| Crystal | Space group | System | Method | Remark | Result |
|---|---|---|---|---|---|
| CuAu-I ordered InGaAs2 | P-4m2, No. 115 | pair made of an interstitial H atom and an interstitial H atom, In and Ga in alternate (001) planes (the real alloy is mostly random), charge 0, Cs symmetry, atom: one of the defect's two H, with 1 H as neighbours | r²SCAN | - | on-site IFC along the stiffest principal axis (rest of the lattice fixed) 33.4 eV/Å²; self-force constant along the middle principal axis with the rest of the lattice frozen 0.72 eV/Å²; self-force constant along the softest principal axis with the rest of the lattice frozen 0.67 eV/Å²; H − D isotopic difference in harmonic zero-point vibrational energy (ZPVE) 53 meV |
| anatase (TiO2) | - | pair made of an interstitial H atom and an O vacancy, charge +1, C2v symmetry, atom: the defect's H, with 3 Ti and 2 O as neighbours | r²SCAN | the H fills the vacancy | on-site IFC along the stiffest principal axis (rest of the lattice fixed) 5.97 eV/Å²; self-force constant along the middle principal axis with the rest of the lattice frozen 3.82 eV/Å²; self-force constant along the softest principal axis with the rest of the lattice frozen 1.82 eV/Å²; H − D isotopic difference in harmonic zero-point vibrational energy (ZPVE) 53 meV |
| zinc-blende ZnSe | - | pair made of an interstitial H atom and Al on the Zn site, charge 0, C3v symmetry, atom: the defect's H, with 1 Al as neighbours | r²SCAN | - | on-site IFC along the stiffest principal axis (rest of the lattice fixed) 10.6 eV/Å²; self-force constant along the middle principal axis with the rest of the lattice frozen 2.45 eV/Å²; self-force constant along the softest principal axis with the rest of the lattice frozen 2.44 eV/Å²; H − D isotopic difference in harmonic zero-point vibrational energy (ZPVE) 60 meV |
| bixbyite In2O3 | Ia-3 | W on In's site next to interstitial O, charge +3, C1 symmetry, atom: the defect's O, with 1 O, 1 W and 1 In as neighbours | r²SCAN | - | on-site IFC along the stiffest principal axis (rest of the lattice fixed) 29.7 eV/Å²; self-force constant along the middle principal axis with the rest of the lattice frozen 15.4 eV/Å²; self-force constant along the softest principal axis with the rest of the lattice frozen 5.49 eV/Å² |
| HfO2 | Pca21 | C on O's site next to N on O's site, charge +3, at a 3-fold site of O, C1 symmetry, atom: the defect's N, with 1 C and 3 Hf as neighbours | r²SCAN | the structure may be metastable in r2SCAN | on-site IFC along the stiffest principal axis (rest of the lattice fixed) 60.8 eV/Å²; self-force constant along the middle principal axis with the rest of the lattice frozen 25.2 eV/Å²; self-force constant along the softest principal axis with the rest of the lattice frozen 6.06 eV/Å² |
| α-quartz GeO2 | P3_121, No. 152 | pair made of a Ge vacancy and P on the Ge site, charge -1, C1 symmetry, atom: the defect's P, with 4 O as neighbours | r²SCAN | further local modes may be missing | on-site IFC along the stiffest principal axis (rest of the lattice fixed) 87.2 eV/Å²; self-force constant along the middle principal axis with the rest of the lattice frozen 49.5 eV/Å²; self-force constant along the softest principal axis with the rest of the lattice frozen 45.0 eV/Å² |
| zinc-blende ZnS | F-43m | P on S's site, charge 0, D2d but nearly Td symmetry, atom: the defect's P, with 4 Zn as neighbours | r²SCAN | a nearby empty level may soften the modes too much; the cell may be too small; may depend on the cell's size and k-points | on-site IFC along the stiffest principal axis (rest of the lattice fixed) 9.75 eV/Å²; self-force constant along the middle principal axis with the rest of the lattice frozen 7.46 eV/Å²; self-force constant along the softest principal axis with the rest of the lattice frozen 7.44 eV/Å² |
| θ-Al2O3 | - | interstitial H atom, charge -1, Cs symmetry, atom: the defect's H, with 2 Al as neighbours | r²SCAN | - | on-site IFC along the stiffest principal axis (rest of the lattice fixed) 15.5 eV/Å²; self-force constant along the middle principal axis with the rest of the lattice frozen 11.8 eV/Å²; self-force constant along the softest principal axis with the rest of the lattice frozen 5.41 eV/Å²; H − D isotopic difference in harmonic zero-point vibrational energy (ZPVE) 90 meV |
| cubic Y2O3 | Ia-3, No. 206 | pair made of the O self-interstitial and the O self-interstitial, charge -2, C1 symmetry, atom: the defect's O nearest to Y, with 4 Y and 6 O as neighbours | r²SCAN | - | on-site IFC along the stiffest principal axis (rest of the lattice fixed) 16.5 eV/Å²; self-force constant along the middle principal axis with the rest of the lattice frozen 15.0 eV/Å²; self-force constant along the softest principal axis with the rest of the lattice frozen 11.9 eV/Å² |
| diamond cubic Si | Fd-3m, No. 227 | pair made of an interstitial Co atom and a substitutional B dopant, charge 0, C3v symmetry, atom: the defect's B, with 4 Si and 1 Co as neighbours | r²SCAN | - | on-site IFC along the stiffest principal axis (rest of the lattice fixed) 15.3 eV/Å²; self-force constant along the middle principal axis with the rest of the lattice frozen 8.75 eV/Å²; self-force constant along the softest principal axis with the rest of the lattice frozen 8.75 eV/Å² |
| zinc-blende GaAs | - | pair made of an As vacancy and N on the As site, charge +1, C1 symmetry, atom: the defect's N, with 4 Ga as neighbours | r²SCAN | the cell may be too small | on-site IFC along the stiffest principal axis (rest of the lattice fixed) 13.0 eV/Å²; self-force constant along the middle principal axis with the rest of the lattice frozen 9.25 eV/Å²; self-force constant along the softest principal axis with the rest of the lattice frozen 8.10 eV/Å² |
| diamond-cubic Ge | Fd-3m, No. 227 | pair made of a substitutional In dopant and a substitutional C dopant, at the measured lattice, charge -1, C3v symmetry, atom: the defect's C, with 3 Ge and 1 In as neighbours | r²SCAN | - | on-site IFC along the stiffest principal axis (rest of the lattice fixed) 12.3 eV/Å²; self-force constant along the middle principal axis with the rest of the lattice frozen 12.3 eV/Å²; self-force constant along the softest principal axis with the rest of the lattice frozen 11.1 eV/Å² |
| h-BN | P63/mmc | O on N's site next to a vacancy of B, at the measured lattice, charge 0, C2v symmetry, atom: the defect's O, with 2 B as neighbours | r²SCAN | - | on-site IFC along the stiffest principal axis (rest of the lattice fixed) 51.0 eV/Å²; self-force constant along the middle principal axis with the rest of the lattice frozen 26.4 eV/Å²; self-force constant along the softest principal axis with the rest of the lattice frozen 5.15 eV/Å² |
| wurtzite ZnO | - | pair made of Sn on the Zn site and N on the O site, charge +1, Cs symmetry, atom: the defect's N, with 3 Zn and 1 Sn as neighbours | r²SCAN | - | on-site IFC along the stiffest principal axis (rest of the lattice fixed) 24.4 eV/Å²; self-force constant along the middle principal axis with the rest of the lattice frozen 15.2 eV/Å²; self-force constant along the softest principal axis with the rest of the lattice frozen 14.6 eV/Å² |
| zinc-blende CdTe | F-43m, No. 216 | pair made of Cl on the Te site and As on the Te site, charge 0, Cs symmetry, atom: the defect's Cl, with 3 Cd as neighbours | r²SCAN | the structure may be metastable in r2SCAN | on-site IFC along the stiffest principal axis (rest of the lattice fixed) 2.12 eV/Å²; self-force constant along the middle principal axis with the rest of the lattice frozen 1.94 eV/Å²; self-force constant along the softest principal axis with the rest of the lattice frozen 1.01 eV/Å² |
| tetragonal ZrSiO4 | I4_1/amd, No. 141 | interstitial H atom, charge -1, C2h symmetry, atom: the defect's H, with 2 Si as neighbours | r²SCAN | - | on-site IFC along the stiffest principal axis (rest of the lattice fixed) 16.7 eV/Å²; self-force constant along the middle principal axis with the rest of the lattice frozen 7.34 eV/Å²; self-force constant along the softest principal axis with the rest of the lattice frozen 3.43 eV/Å²; H − D isotopic difference in harmonic zero-point vibrational energy (ZPVE) 80 meV |
| 4H-SiC | P63mc | S on C's site next to interstitial C, 4H polytype, charge +1, C1 symmetry, atom: the defect's C, with 1 C and 3 Si as neighbours | r²SCAN | - | on-site IFC along the stiffest principal axis (rest of the lattice fixed) 60.4 eV/Å²; self-force constant along the middle principal axis with the rest of the lattice frozen 24.6 eV/Å²; self-force constant along the softest principal axis with the rest of the lattice frozen 5.54 eV/Å² |
| wurtzite AlN | - | pair made of Ca on the Al site and C on the N site, charge +4, C1 symmetry, atom: the defect's C, with 1 N and 2 Al as neighbours | r²SCAN | - | on-site IFC along the stiffest principal axis (rest of the lattice fixed) 121.0 eV/Å²; self-force constant along the middle principal axis with the rest of the lattice frozen 4.68 eV/Å²; self-force constant along the softest principal axis with the rest of the lattice frozen 4.30 eV/Å² |
| monoclinic ZrO2 | P21/c | Al on Zr's site next to N on O's site, charge +3, at a 3-fold site of O, C1 symmetry, atom: the defect's N, with 2 O, 1 Al and 1 Zr as neighbours | r²SCAN | - | on-site IFC along the stiffest principal axis (rest of the lattice fixed) 51.1 eV/Å²; self-force constant along the middle principal axis with the rest of the lattice frozen 32.5 eV/Å²; self-force constant along the softest principal axis with the rest of the lattice frozen 8.36 eV/Å² |
| zinc-blende GaP | F-43m | Si on Ga's site next to interstitial H, charge 0, C3v symmetry, atom: the defect's H, with 1 Si as neighbours | r²SCAN | - | on-site IFC along the stiffest principal axis (rest of the lattice fixed) 12.1 eV/Å²; self-force constant along the middle principal axis with the rest of the lattice frozen 3.35 eV/Å²; self-force constant along the softest principal axis with the rest of the lattice frozen 3.35 eV/Å²; H − D isotopic difference in harmonic zero-point vibrational energy (ZPVE) 67 meV |
| rutile SnO2 | - | pair made of Zn on the Sn site and N on the O site, charge +2, C1 symmetry, atom: the defect's N, with 2 O and 1 Zn as neighbours | r²SCAN | - | on-site IFC along the stiffest principal axis (rest of the lattice fixed) 34.5 eV/Å²; self-force constant along the middle principal axis with the rest of the lattice frozen 22.8 eV/Å²; self-force constant along the softest principal axis with the rest of the lattice frozen 6.05 eV/Å² |
| bromellite (BeO) | - | pair made of F on the O site and B on the Be site, charge 0, C1 symmetry, atom: the defect's F, with 3 Be as neighbours | r²SCAN | - | on-site IFC along the stiffest principal axis (rest of the lattice fixed) 12.8 eV/Å²; self-force constant along the middle principal axis with the rest of the lattice frozen 11.0 eV/Å²; self-force constant along the softest principal axis with the rest of the lattice frozen 9.47 eV/Å² |
| cubic BAs | F-43m | As on B's site next to C on As's site, charge -1, C3v symmetry, atom: the defect's C, with 3 B and 1 As as neighbours | r²SCAN | the cell may be too small; may depend on the cell's size and k-points | on-site IFC along the stiffest principal axis (rest of the lattice fixed) 21.9 eV/Å²; self-force constant along the middle principal axis with the rest of the lattice frozen 21.8 eV/Å²; self-force constant along the softest principal axis with the rest of the lattice frozen 8.50 eV/Å² |
| fluorite CaF2 | - | pair made of O on the F site and O on the F site, charge +2, Cs but nearly C2v symmetry, atom: the other of the defect's two O, with 1 O and 4 Ca as neighbours | r²SCAN | - | on-site IFC along the stiffest principal axis (rest of the lattice fixed) 68.6 eV/Å²; self-force constant along the middle principal axis with the rest of the lattice frozen 4.40 eV/Å²; self-force constant along the softest principal axis with the rest of the lattice frozen 1.48 eV/Å² |